| crystal | system | method | remark | average H nearest-neighbor distance [Å] | shortest H nearest-neighbor distance [Å] | longest first-neighbour distance around the hydrogen atom [Å] | H off-center displacement [Å] | ⟨dNN⟩ of the replaced atom in the pure host [Å] | mean stress-free linear lattice strain [%] |
|---|---|---|---|---|---|---|---|---|---|
| H-doped β-Ga₂O₃ (C2/m, 1.11% of O sites substituted, 6.3×10²⁰ cm⁻³) | periodic array of neutral dopants, site beside 3 Ga (1 of them tetrahedral), at the undoped r2SCAN lattice, site symmetry m | r²SCAN | not checked against measurements; another form is close in energy, and other methods may prefer it | 2.062 | 1.621 | 2.282 | 0.22 | 1.909 | 0.138 |